Simulation summary

HSE06 ΔSCF predicts that a Si atom (bonded to 4 O at 1.56 to 1.67 Å; 4.1 Å from the defect's centre; 0.4 Å into the amorphous SiO2 from the interface) at interstitial O (charge 0; 1.3 Å into the amorphous SiO2 from the interface) in a stack of o-phase HfO2(100) on an amorphous SiO2 layer (remark: atoms' shifts narrowly missed their lab check; one small model of the interface; the frozen core made Si's shifts 12% too large in test molecules) has a Si 2p chemical shift from the average binding energy in the bulk-like region of the amorphous SiO2 in the absence of the defect of -0.07 eV.

DFT-HSE06 predicts that Si dangling bond back-bonded to two Si and one O near the interface of the HfO2/SiO2/Si(001) stack (0.6 Å into the Si from interface 1, the upper (001) face of Si against SiO2, total charge 0, reaction: Si• + H2O → Si-OH + H) (remark: one path at one site in one model; the released atom ends up bonded, not free; an end point may not be fully relaxed; the path dips below its end; not checked against measurements) has an energy of the final state with respect to the neutral dangling bond plus free H2O of -0.03 eV.

DFT-r2SCAN predicts that H_{i}–Zn_{Al} in sapphire (Al2O3) (charge state 0) has a mean QTAIM charge q(Al) of 2 atoms 2.6 Å from the centre of the defect of 2.52 e, a net Bader charge of one oxygen atom located 2.6 Å from the centre of the defect of -1.68 e, a net Bader charge of one aluminum atom located 2.7 Å from the centre of the defect of 2.52 e, a net Bader charge of one oxygen atom located 2.8 Å from the centre of the defect of -1.58 e, a net Bader charge of one oxygen atom located 3.0 Å from the centre of the defect of -1.68 e and a net Bader charge of one aluminum atom located 3.0 Å from the centre of the defect of 2.52 e.

ωB97M-V/SMD//B3LYP-D4 predicts that the aqueous cleavage of the Si-O bond of Si(CH3)3-OSi(OH)3 (a cluster model of a silylated oxide or low-k film) by water (helped by F⁻) (1 M etchant, +3 explicit H2O, direct reaction, no adduct formed) (remark: this method missed its lab check) has a gas-phase electronic energy component of the Gibbs free energy of activation at 25 °C of -9.6 kJ/mol, an implicit solvation term in ΔG‡ (25 °C) of 53.6 kJ/mol, a vibrational zero-point term in the activation Gibbs energy at T = 25 °C of 8.4 kJ/mol, a ΔH_therm contribution to ΔG‡(25 °C) of -3.6 kJ/mol and an entropy correction (-TΔS) to the Gibbs activation energy at 25 °C of 63.4 kJ/mol.

DFT-r2SCAN gives a Ga atom (neighbours O at 1.86, 1.87, 1.95 and 2.17 Å; H at 1.57 Å; nearest metal Ga at 2.85 Å; 1.58 Å from the defect) at interstitial H (charge -1; as H on metal; nearest metals Ga at 1.6 Å, Ga at 2.8 Å, Ga at 2.9 Å, Ga at 3.0 Å and Ga at 3.2 Å) in glassy Ga2O3 (remark: such values missed their lab check; a learned potential made the glass; usually not the lowest form at this charge) a ⁷¹Ga quadrupole coupling C_Q (eQV_zz/h) of -20.7 MHz and an EFG asymmetry parameter η of 0.83.

DFT-r2SCAN gives NiAl (space group Pm-3m) (in tension along [100], other stresses relaxed) a transverse strain along [010] at 30% tensile strain of -9.6 %, a transverse strain along [010] at 32.5% tensile strain of -9.9 %, a transverse strain along [010] at 35% tensile strain of -10.2 % and a transverse strain along [010] at 37.5% tensile strain of -10.4 %.

optB88-vdW//rev-vdW-DF2 gives SiH adlayer on Si-terminated NbSi2(10-12) (in-plane cell area 1.53 nm²) (remark: not checked against measurements; the surface itself rearranges) a mean energy of formation per adsorbate from SiH4(g) and H2(g) at 11.7 per nm² of -0.22 eV, a mean energy of formation per adsorbate from SiH4(g) and H2(g) at 13.7 per nm² of -0.08 eV and a mean energy of formation per adsorbate from SiH4(g) and H2(g) at 14.3 per nm² of -0.02 eV.

r2SCAN+SOC + Boltzmann transport with a constant mean free path gives tetragonal CaGe2Ni2 (space group No. 139) (after r2SCAN structural relaxation) (remark: the same calculation in r2SCAN missed its lab check) an ordinary low-field Hall coefficient RH for B ∥ a at 295 K (negative for electrons) of 0.240 ×10⁻¹⁰ m³/C, an ordinary weak-field Hall coefficient at 295 K with the field along the c axis (negative for electron-like carriers) of 0.816 ×10⁻¹⁰ m³/C and a direction-averaged initial slope dρ_H/dB of the ordinary Hall resistivity at 295 K (negative if electron-like) of 0.432 ×10⁻¹⁰ m³/C.

ωB97M-V/C-PCM//B3LYP-D4 with no outer waters predicts that [TeOF(OH)4]⁻ + HF = [TeOF2(OH)3]⁻ + H2O (aqueous) (remark: not checked against measurements, and ωB97M-V/SMD's mean absolute error on binding constants is 8.1 log units) has a logarithm of the equilibrium constant (log_10 K) at 25 °C of 5.1.

RPBE//rev-vdW-DF2 gives the decomposition of surface-bound SiF3N(CH3)2 to surface-bound N(CH3)2 and SiF3 on silicon-terminated C54-TiSi2(111) (remark: not checked against measurements) a reaction energy with each species adsorbed separately of 0.04 eV.

r2SCAN+rVV10 predicts that the reaction N-InMe2* + NH3 → N-InMe(NH2)* + CH4 (co-reactant's ligand exchange; following N-H* + InMe3 → N-InMe2* + CH4; the grafted In is bonded to one N and two NH2 of the surface) on β-Si3N4(0001) surface with 6.0 NH2/nm² and 6.0 NH/nm² (A = 1.50 nm² per surface cell) has a formed In-N bond length in the final state (FS) of 2.14 angstrom.

PW6B95-D3(BJ)//ωB97X-D3(BJ) gives the gas-phase ligand exchange Rh(acac)3 + BH3 → RhH(acac)2 + BH2OC(CH3)(CHC(CH3)(O)) (acac: acetylacetonate) (remark: not checked against measurements) an enthalpy of the singlet transition state for step 2 of 2 relative to the separated reactants at 298 K of -30.3 kJ/mol.

RPBE predicts that O_{i} diffusion in Ru (path: the lowest for long-range travel along one line) (remark: the same calculation in PBEsol missed its lab check) has a migration volume (positive if pressure raises the barrier) of 0.3 Å^3, a dE_m/dε for in-plane biaxial strain, (001) plane (ε > 0 in tension) of -274 meV/% and a strain coefficient of the migration energy under uniaxial tension along [100] of -102 meV/%.

optB86b-vdW on r2SCAN geometries predicts that a W_{V} center in hexagonal NV (space group No. 187) (remark: not checked against measurements) has an E_sol(W), μ_W = E_bulk(W), μ_V = E_bulk(V) of 1.24 eV.

transition-state theory on ωB97M-V//r2SCAN+rVV10 predicts that the reaction O-[C3H9Si]* + HfCpCl3 → O-Hf(C5H5)Cl2* + [C3H9Si]Cl (HfCpCl3 = trichloro(cyclopentadienyl)hafnium) at a full inhibitor layer of (dimethylamino)trimethylsilane (bound by SiMe3(NMe2) + H* → SiC3H9* + C2H7N; 2.8 per nm²) on OH-terminated amorphous SiO2 (4.1 OH nm⁻²) (at a gas pressure of 10 Pa, in a 1.45 nm² simulation cell) (remark: not checked against measurements; one patch of a glass that a learned potential made; the slab has a lower form; with estimated vibrations) has a base-10 logarithm of the per-site net rate in s⁻¹ at 150 °C, assuming no competing reactions of -16.5, a base-10 logarithm of the per-site net rate in s⁻¹ at 250 °C, assuming no competing reactions of -13.8 and a base-10 logarithm of the per-site net rate in s⁻¹ at 350 °C, assuming no competing reactions of -12.0.

rev-vdW-DF2 gives CO on N's site in free-standing monolayer h-BN an equilibrium charge state at midgap of 0.00 e.